compound; symmetry; system; theory; energy of substitution [eV]
BaYF5; C2/c, no. 15; Cd replacing Y (Cd(Y)), 1 in every 4 substituted; PBEsol; 10.9